Q: What does AMSET without the carriers' screening of phonons (r2SCAN's bands fitted to HSE06's, with spin-orbit coupling) give for Sn<sub>2</sub>InAuZn<sub>2</sub>Te<sub>8</sub> in P-4 (temperature: 600, bands: hse06, carriers: electrons, doping: 19)?
A: The Seebeck coefficient with 10¹⁹ electrons per cm³ at 600 K by AMSET is -360 μV/K, the peak power factor with electrons at 600 K by AMSET is 18.4 μW/(cm K²), the peak power factor with electrons at 600 K by AMSET along the best axis is 24.9 μW/(cm K²), the ratio of the best axis's peak power factor with electrons at 600 K by AMSET to the worst axis's at that doping is 4.5 and the peak figure of merit with electrons at 600 K for an assumed lattice is 0.77.

Q: What does AMSET without the carriers' screening of phonons (r2SCAN's bands fitted to HSE06's, with spin-orbit coupling) give for MgBa<sub>3</sub>Te<sub>2</sub>S<sub>3</sub> in P6<sub>3</sub>/m (temperature: 600, bands: hse06, carriers: electrons, doping: 19)?
A: The Seebeck coefficient with 10¹⁹ electrons per cm³ at 600 K by AMSET is -427 μV/K, the peak power factor with electrons at 600 K by AMSET is 34.4 μW/(cm K²), the peak power factor with electrons at 600 K by AMSET along the best axis is 103.2 μW/(cm K²), the ratio of the best axis's peak power factor with electrons at 600 K by AMSET to the worst axis's at that doping is 1000 and the peak figure of merit with electrons at 600 K for an assumed lattice is 1.27.

Q: What does AMSET without the carriers' screening of phonons (r2SCAN's bands fitted to HSE06's, with spin-orbit coupling) give for MgHg3As16 in P1 (temperature: 600, bands: hse06, carriers: electrons, doping: 19)?
A: The Seebeck coefficient with 10¹⁹ electrons per cm³ at 600 K by AMSET is -373 μV/K, the peak power factor with electrons at 600 K by AMSET is 18.0 μW/(cm K²), the peak power factor with electrons at 600 K by AMSET along the best axis is 18.9 μW/(cm K²), the ratio of the best axis's peak power factor with electrons at 600 K by AMSET to the worst axis's at that doping is 1.1 and the peak figure of merit with electrons at 600 K for an assumed lattice is 0.76.